Calculations on a Zn atom (bonded to 4 O; 3.70 Å from the defect) at interstitial H (charge +1; as a hydroxyl; nearest metals Zn at 2.3 Å, Zn at 2.3 Å, Ga at 2.4 Å, Zn at 2.5 Å and Ga at 3.0 Å) in amorphous oxide of Ga and Zn in the atomic ratio 1:1 with r2SCAN (remark: such values missed their lab check; a learned potential made the glass) yield a ⁶⁷Zn NQCC (C_Q) of 22.5 MHz and a η (EFG) of 0.61.
With r2SCAN, we obtain for a Zn atom (neighbours O at 1.92, 1.98 and 2.01 Å; H at 1.75 Å; nearest metal Zn at 2.68 Å; 1.75 Å from the defect) at an O vacancy holding one H (charge -1; as H on metal; the missing O was bonded to 1 In and 3 Zn; nearest metals Zn at 2.0 Å, Zn at 2.2 Å, In at 2.2 Å, Zn at 2.4 Å and Zn at 3.2 Å) in amorphous In-Ga-Zn oxide (In:Ga:Zn = 2:1:3) (remark: such values missed their lab check; a learned potential made the glass; it may ionize in a larger cell; metals trap two of the electrons, and in HSE06 such forms are almost never as stable as charge +1) a ⁶⁷Zn NQCC (C_Q) of -9.8 MHz and a η (EFG) of 0.77.
With LAK on r2SCAN geometries, we obtain for a Zn atom (bonded to 5 O; 3.51 Å from the defect) at an O vacancy holding one H (charge -1; as H on metal; the missing O was bonded to 2 In and 2 Zn; nearest metals Zn at 1.9 Å, In at 1.9 Å, Zn at 2.4 Å, In at 2.6 Å and Zn at 3.0 Å) in amorphous oxide of In and Zn in the atomic ratio 1:2 (remark: such values missed their lab check; a learned potential made the glass; it may ionize in a larger cell; metals trap two of the electrons, and in HSE06 such forms are almost never as stable as charge +1) a ⁶⁷Zn NQCC (C_Q) of -16.0 MHz.
Calculations on a Zn atom (bonded to 4 O; to 5 O without the defect; 2.49 Å from the defect) at an O vacancy holding two H (charge +2; as one H on metal and a hydroxyl; the missing O was bonded to 3 In and 1 Zn; nearest metals In at 2.2 Å, In at 2.4 Å, Zn at 2.5 Å, In at 3.1 Å and In at 3.2 Å) in amorphous In-Ga-Zn-O (In:Ga:Zn = 1:3:6) with r2SCAN (remark: such values missed their lab check; a learned potential made the glass) yield a ⁶⁷Zn NQCC (C_Q) of 21.5 MHz and a η (EFG) of 0.76.
With r2SCAN, we obtain for a Zn atom (bonded to 4 O; 2.48 Å from the defect) at interstitial H (charge -1; as a hydroxyl; nearest metals Zn at 2.3 Å, Zn at 2.3 Å, Zn at 2.5 Å, Zn at 2.5 Å and In at 2.6 Å) in amorphous oxide of In and Zn in the atomic ratio 1:5 (remark: such values missed their lab check; a learned potential made the glass; it may ionize in a larger cell; metals trap two of the electrons, and in HSE06 such forms are almost never as stable as charge +1; the sign means little, as η is near 1) a ⁶⁷Zn NQCC (C_Q) of 17.0 MHz and a η (EFG) of 0.98.
With LAK on r2SCAN geometries, we obtain for a Zn atom (bonded to 4 O; 3.40 Å from the defect) at interstitial H (charge -1; as H on metal; nearest metals Zn at 1.7 Å, Ga at 1.7 Å, Ga at 2.7 Å, Zn at 2.8 Å and Zn at 3.1 Å) in amorphous oxide of Ga and Zn in the atomic ratio 1:2 (remark: such values missed their lab check; a learned potential made the glass; usually not the lowest form at this charge) a ⁶⁷Zn NQCC (C_Q) of 22.0 MHz.
Calculations on a Zn atom (bonded to 4 O at 1.88 to 1.97 Å) in amorphous oxide of In and Zn in the atomic ratio 1:1 (defect-free, melt-quenched sample 7) with HSE06 on r2SCAN geometries (remark: such values missed their lab check; a learned potential made the glass) yield a ⁶⁷Zn NQCC (C_Q) of 21.8 MHz.
Calculations on a Zn atom (bonded to 4 O; 2.84 Å from the defect) at an O vacancy holding one H (charge +1; as H on metal; the missing O was bonded to 1 Ga and 2 Zn; nearest metals Zn at 1.7 Å, Zn at 1.9 Å, Ga at 2.4 Å, Zn at 2.8 Å and Zn at 2.8 Å) in amorphous oxide of Ga and Zn in the atomic ratio 1:5 with LAK on r2SCAN geometries (remark: such values missed their lab check; a learned potential made the glass) yield a ⁶⁷Zn NQCC (C_Q) of 20.9 MHz.
Calculations on a Zn atom (bonded to 4 O at 1.92 to 1.99 Å) (the lower in coupling of 2 such) in amorphous oxide of In and Zn in the atomic ratio 1:3 (defect-free, melt-quenched sample 6) with HSE06 on r2SCAN geometries (remark: such values missed their lab check; a learned potential made the glass; the sign means little, as η is near 1) yield a ⁶⁷Zn NQCC (C_Q) of 9.3 MHz.
Calculations on a Zn atom (neighbours O at 2.00, 2.00, 2.04 and 2.18 Å; H at 1.88 Å; nearest metal In at 3.14 Å; 1.88 Å from the defect) at two interstitial H from a split H2 (charge 0; as one H on metal and a hydroxyl; the metals nearest to either H are Zn at 1.9 Å, In at 1.9 Å, Ga at 2.4 Å, In at 2.5 Å and Zn at 3.2 Å) in low-density amorphous InGaZnO$_4$ (4.75 g/cm³) with LAK on r2SCAN geometries (remark: such values missed their lab check; a learned potential made the glass) yield a ⁶⁷Zn NQCC (C_Q) of 12.5 MHz and a η (EFG) of 0.62.
With r2SCAN, we obtain for a Zn atom (bonded to 4 O; 3.97 Å from the defect) at an O vacancy with one H 3.7 Å away (charge -1; as H on metal; the missing O was bonded to 2 In and 2 Zn; the metals nearest to the vacant site are Zn at 1.8 Å, In at 2.0 Å, Zn at 2.3 Å, In at 2.7 Å and In at 3.4 Å) in amorphous In-Ga-Zn-O (In:Ga:Zn = 5:1:6) (remark: such values missed their lab check; a learned potential made the glass; it may ionize in a larger cell; metals trap two of the electrons, and in HSE06 such forms are almost never as stable as charge +1) a ⁶⁷Zn NQCC (C_Q) of -22.5 MHz and a η (EFG) of 0.45.
Calculations on a Zn atom (bonded to 4 O; 3.08 Å from the defect) at interstitial H (charge -1; as H on metal; nearest metals In at 1.8 Å, In at 2.0 Å, Zn at 2.9 Å, Zn at 3.1 Å and In at 3.4 Å) in amorphous oxide of In and Zn in the atomic ratio 2:1 with HSE06 on r2SCAN geometries (remark: such values missed their lab check; a learned potential made the glass; usually not the lowest form at this charge) yield a ⁶⁷Zn NQCC (C_Q) of 18.3 MHz.
Calculations on a Zn atom (bonded to 4 O; 2.27 Å from the defect) at interstitial H (charge +1; as a hydroxyl; nearest metals Zn at 2.3 Å, Ga at 2.3 Å, Zn at 2.8 Å, Ga at 2.9 Å and Ga at 3.0 Å) in amorphous In-Ga-Zn-O (In:Ga:Zn = 1:3:2) with r2SCAN (remark: such values missed their lab check; a learned potential made the glass; includes a lasting rearrangement of the glass) yield a ⁶⁷Zn NQCC (C_Q) of 12.8 MHz and a η (EFG) of 0.40.